Computed values

Task: estimate the r2SCAN+rVV10 result for non-crystalline Ge–Sb–Se (14 at.% Ge, 18 at.% Sb and 68 at.% Se) (remark: a learned potential made the glass).
Answer: mass density (ρ) 4.706 g/cm3, elastic modulus (E) 17.812 GPa, mean number of nearest neighbours 2.510, bond length averaged over all bonds 2.492 Å and formation energy E_f -0.162 eV/atom

Task: estimate the r2SCAN+rVV10 result for amorphous Sn67Ga28Si5 oxide (remark: a learned potential made the glass).
Answer: mass density (ρ) 6.001 g/cm3, elastic modulus (E) 115.791 GPa, cation coordination number (mean) 5.486, bond length averaged over all bonds 2.014 Å and formation energy E_f -1.847 eV/atom

Task: estimate the r2SCAN+rVV10 result for non-crystalline SiSe (atomic ratio Si:Se = 10:90) (remark: a learned potential made the glass).
Answer: mass density (ρ) 3.963 g/cm3, elastic modulus (E) 12.036 GPa, mean number of nearest neighbours 2.200, bond length averaged over all bonds 2.336 Å and formation energy E_f -0.060 eV/atom

Task: estimate the r2SCAN+rVV10 result for non-crystalline GaSnZnZrOx (Ga:Sn:Zn:Zr = 50:23:18:9) (remark: a learned potential made the glass).
Answer: mass density (ρ) 5.658 g/cm3, elastic modulus (E) 113.414 GPa, cation coordination number (mean) 4.987, bond length averaged over all bonds 1.981 Å and formation energy E_f -2.032 eV/atom

Task: estimate the r2SCAN+rVV10 result for non-crystalline SiAlTiOx (Si:Al:Ti = 50:25:25) (remark: a learned potential made the glass).
Answer: mass density (ρ) 2.66 g/cm3

Q: What does DFT-r2SCAN give for a-Co–Fe–Ga–B (49 at.% Co, 17 at.% Fe, 6 at.% Ga and 28 at.% B) (remark: a learned potential made the glass)?
A: The mass density (ρ) is 7.843 g/cm3, the mean number of nearest neighbours is 11.91, the bond length averaged over all bonds is 2.390 Å and the formation energy E_f is -0.029 eV/atom.

Q: What does r2SCAN+rVV10 give for non-crystalline Ge–Te–Se (49 at.% Ge, 33 at.% Te and 18 at.% Se) (remark: a learned potential made the glass)?
A: The mass density (ρ) is 5.27 g/cm3.

Task: estimate the r2SCAN+rVV10 result for amorphous Sb17Ge15Te68 (remark: a learned potential made the glass).
Answer: mass density (ρ) 5.685 g/cm3, elastic modulus (E) 21.403 GPa, mean number of nearest neighbours 2.684, bond length averaged over all bonds 2.801 Å and formation energy E_f 0.035 eV/atom